Simulation summary

When CrTi6C4Al (space group P-6m2) is calculated with PBE, the mean density of states in a window of roughly ±0.4 eV centred on EF is 0.442 states/eV per atom, the spin polarisation of the electronic states near the Fermi level is 6.10 % and the maximum site-projected spin moment is 2.537 Bohr magnetons. We ran PBE+D3(BJ) on 1T-platinum diselenide (space group P3̄m1) (+0.75% biaxial strain in the (0001) plane) and found that its strain perpendicular to the (0001) plane is -1.015 %. We ran PBE on RuPdGe₂ (space group P2₁) (-2.4% biaxial strain in the (001) plane) and found that its a is 4.774 Å, its b lattice parameter is 4.825 Å, its c-axis lattice parameter is 5.217 Å, its calculated density is 9.754 g/cc, its average nearest-neighbor distance ⟨dNN⟩ is 2.480 Å and its shortest bond length from Pd to its first coordination sphere is 2.491 Å. We ran SevenNet-0 (machine-learned potential) on Li3Ag3Sn2 (space group Pmm2) (remark: without LO-TO splitting) and found that its top zone-centre optical mode is 298 cm^-1. When Ga2Al2NAs3 (space group P-4m2) is calculated with PBEsol, the ΔEf is -0.41 eV/atom. When cubic cadmium fluoride (on the lattice of CaF2) is calculated with PBE, the lowest q = 0 optical phonon frequency ν_opt (minus sign if imaginary) is 182.8 cm^-1, the direction-averaged optical dielectric constant is 2.864, the long-wavelength refractive index n∞ averaged over polarisation directions is 1.692 and the optical birefringence (extraordinary minus ordinary) is 0.000. Experimentally, unstrained CdF2 (Fm-3m) has a refractive index of 1.56 (at 589 nm, 298 K). Experimentally, unstrained CdF2 (fluorite, Fm-3m) has an electronic permittivity of 2.4. When zinc blende nickel oxide is calculated with rigid-ion Morse (force field), the bulk modulus B is 143 GPa. Experiment gives NiO (Fm-3m) a bulk modulus of 205 GPa. We ran RPBE+D3 on Na₂BiSbO₄ (space group P1) (remark: doubtful: it includes the strain energy of another functional's geometry) and found that its energy measured from that of the C2 ordering with an unlike-pair fraction of 100% is 6.291 meV atom⁻¹. When Ti₃VS₅Se₃ (space group P3m1) is calculated with optB86b-vdW, the mean density of states in a window of roughly ±0.4 eV centred on EF is 0.443 states/eV per atom, the spin polarisation of the electronic states near the Fermi level is -4.02 % and the maximum site-projected spin moment is 0.778 Bohr magnetons. When AlBSb₂ (space group P3m1) is calculated with WC (remark: doubtful: it includes the strain energy of another functional's geometry), the ΔEf is 0.32 eV/atom. When CoAgCu (space group Imm2) is calculated with PBEsol, the a is 2.626 Å, the b lattice parameter is 3.583 Å, the c-axis lattice parameter is 8.235 Å, the calculated density is 9.872 g/cc, the average nearest-neighbor distance ⟨dNN⟩ is 2.557 Å and the shortest bond length from Ag to its first coordination sphere is 2.626 Å. We ran B3LYP on ZrCoBi (space group F-43m) (-0.75% uniaxial strain along [110]) and found that its calculated E_gap is 1.87 eV. We ran WC on SrPd₂As₂ (space group I4/mmm) (at 4 GPa) and found that its mean density of states in a window of roughly ±0.2 eV centred on EF is 0.353 states/eV per atom. We ran PBE on Al₄SbPS₃ (space group P6̄m2) (at 8 GPa) and found that its atomic volume is 19.2 Å³/atom. We ran PBEsol on cadmium sulfide (space group P6₃mc) (on the lattice of CdSe) and found that its average nearest-neighbor distance ⟨dNN⟩ is 2.627 Å and its average distance from the S site to its 4 nearest neighbors is 2.630 Å. We ran r2SCAN on Ni4GeSi (space group P-6m2) and found that its atomic volume is 11.1 Å³/atom. We ran PBEsol on HgZnS2 (space group P3m1) (+1% biaxial strain in the (10-10) plane) and found that its lowest q = 0 optical phonon frequency ν_opt (minus sign if imaginary) is 39.65 cm^-1. When HgF2 (space group Fm-3m) (at 10 GPa) is calculated with PBE+D3(BJ) (remark: doubtful), the direction-averaged optical dielectric constant is 3.787. When BaSrHfZrO₆ (space group Pmmm) (+1% uniaxial strain along [001]) is calculated with PBEsol, the electron band mass is 0.48 m0. When TiTaC₂ (space group Pmmn) (+3% shear strain between [001] and [100]) is calculated with PET-MAD-S 1.6 (machine-learned potential), the lowest q = 0 optical phonon frequency ν_opt (minus sign if imaginary) is 103.3 cm^-1. We ran PET-OMAD-S+D3(BJ) (machine-learned potential) on In₂Ga₃P₃As₂ (space group Cm) and found that its Voigt–Reuss–Hill shear modulus is 34.44 GPa, its modulus of elasticity (Hill average) is 89.08 GPa, its isotropic Poisson ratio (VRH) is 0.293, its HV (empirical estimate) is 5.201 GPa, its longitudinal wave speed cL in a polycrystal is 4.834 km/s and its shear sound speed (polycrystalline) is 2.615 km/s. We ran LDA on CsRbSc₂Se₄ (space group C2/m) (-1% uniaxial strain along [001]) and found that its calculated minimum direct band gap is 1.337 eV. We ran vdW-DF2 on LiTl₂InF₆ (space group Fm3̄m) and found that its calculated minimum direct band gap is 3.949 eV. We ran WC on Co₂Al₁₃Cd (space group Amm2) (+0.5% biaxial strain in the (001) plane) and found that its atomic volume is 16.1 Å³/atom.